Calculated properties

We ran r2SCAN on KNaEuNbO5 (P4/nmm) (remark: the magnetic order is undecided) and found that its magnetic moment per atom is 0.67 μB/atom.
When the (113) surface of NdCuSb2 (P4/nmm) is calculated with r2SCAN, the WF is 4.23 eV.
We ran r2SCAN on the (100) surface of Co2Si (Pnma) and found that its WF is 4.43 eV.
When orthorhombic K2Li2Ba4Ag4Po3Te9 (Pmm2) is calculated with r2SCAN+rVV10, the ρ_calc is 6.30 g/cc, the crystal binding energy relative to isolated atoms is 3.43 eV/atom and the D(EF) is 0.108 per eV per atom.
When orthorhombic InO(OH) (indium oxyhydroxide) (Pmn2_1) is calculated with r2SCAN+rVV10, the magnetic moment per atom is 0.00 μB/atom.
When orthorhombic MgAl2Nb4O10 (Pnnm) is calculated with r2SCAN, the shear elastic modulus is 93 GPa and the tensile modulus is 235 GPa.
When cubic CaFe3Ti4O12 (Im-3) is calculated with r2SCAN+U, the volume is 10.5 Å3/atom.
We ran HSE06 on KHg2F5 (P21/c) and found that its calculated lowest direct bandgap is 3.30 eV.
We ran r2SCAN+rVV10 on monoclinic TaOCl3 (P2_1/m) and found that its formation energy per atom is -2.03 eV/atom. When TaOCl3 (phase not stated) is measured, the formation enthalpy is -213.3 kcal/mol, or -1.85 eV/atom (298 K).
When pyrite-type CdSe2 (Pa-3) is calculated with HSE06, the formation energy per atom is -0.44 eV/atom.
When ZrNbC2 (R-3m) (spin-orbit: if heavy) is calculated with phonons alone in r2SCAN, at 300 K, the electron-phonon resistivity ρe-ph at room temperature is 22.47 μΩ cm and the electron mean free path λ at room temperature (r2SCAN, with any SOC correction) is 5.1 nm. In the lab, Zr0.5Nb0.5C (alloy, Fm-3m) shows a resistivity of 68 μΩ cm (before irradiation).
When tetragonal Al2SeO6 (P4_2/mnm) is calculated with r2SCAN, the volume is 8.9 Å3/atom.